Computed values

Ba2Cu2SO3 in Fmmm, No. 69 / PBEsol+DMFT / largest screened d-shell local moment in the paramagnetic phase 0.011 μB / instantaneous d-shell moment (maximum over sites) 0.406 μB / ratio of the quasiparticle effective mass to the band mass 1.002
HfSn2Se6 in P-31m, No. 162, two-dimensional structure, 2 layers / PBEsol / computed energy band gap 0.32 eV
Au5Cu4 in I4/mmm / PBEsol / lattice parameter a 8.450 Å / unit-cell parameter c 3.683 Å / density 15.65 g/cc / average nearest-neighbor distance 2.668 Å / mean separation ⟨d⟩ between copper and its 12 closest neighbors 2.732 Å
Pd2Cu4Ag in Cm, No. 8 / PET-OMat-S (machine-learned potential) / GH 39.43 GPa / VRH Young's modulus 108.0 GPa / ω_max(Γ) of the simulation cell 213.5 cm-1 / formation energy referenced to the C2/m phases of Pd2Ag5 and Pd2Cu5 38.03 meV per atom / Poisson's ratio from the Hill-averaged bulk and shear moduli 0.370 / aggregate compressional wave velocity VP 4.386 km/s
InGa6P3NSb3 in Cm / PET-OMat-S (machine-learned potential) / ΔHf -0.13 eV atom⁻¹
ordered HfZr0.5Ti0.5N(010) slab in Amm2, No. 38, 11.2 Å film / LDA (remark: doubtful: it includes the strain energy of another functional's geometry) / surface energy γ 2.72 J/m2
Au2Cu3Zn3 in Pmmm, Cd substituting for Cu (next to 4 Au, 4 Cu and 4 Zn), 1 in 12 / BEEF-vdW (remark: doubtful) / D(E) averaged from about 0.4 eV below to about 0.4 eV above EF 0.258 states/eV per atom
CaAg2ZnF8 in C2/m, (010) surface, 6.9 Å film / LDA / ionisation energy 8.04 eV